First-principles data

We ran r2SCAN on r2SCAN+rVV10 geometries on one N2 molecule in amorphous GeO2 (at one cell's bottleneck, in a ring of 11 Ge and 11 O atoms, centred 1.72 Å from the nearest atom of the undisturbed glass, closest contact N to O 2.57 Å) (remark: not checked against measurements; a learned potential made the glass; the top is approximate, as no saddle converged) and found that its barrier to permeation (highest point of the easiest path through the glass, relative to the free gas) is 1.59 eV and its barrier to diffusion (highest point of the easiest path through the glass, relative to the lowest site) is 1.58 eV.

We ran r2SCAN on r2SCAN+rVV10 geometries on one NH3 molecule in a-TiSi2O6 (at one cell's bottleneck, in a ring of 1 Ti, 5 Si and 6 O atoms, centred 1.66 Å from the nearest atom of the undisturbed glass, closest contact H to O 1.76 Å) (remark: not checked against measurements; a learned potential made the glass; one of the path's saddles is unconfirmed, so the barrier may be too low; a lower path may be missing) and found that its barrier to permeation (highest point of the easiest path through the glass, relative to the free gas) is 0.55 eV and its barrier to diffusion (highest point of the easiest path through the glass, relative to the lowest site) is 1.33 eV.

We ran PBE0-D3(BJ) on r2SCAN+rVV10 geometries on one H2 molecule in a-Na2Si2O5 (remark: not checked against measurements; a learned potential made the glass; in some cells the top is approximate, as no saddle converged, or one of the path's saddles is unconfirmed, so the barrier may be too low, or a lower path may be missing) and found that its barrier to permeation (highest point of the easiest path through the glass, relative to the free gas, median over 5 cells) is 0.58 eV and its barrier to diffusion (highest point of the easiest path through the glass, relative to the lowest site, median over 5 cells) is 0.75 eV.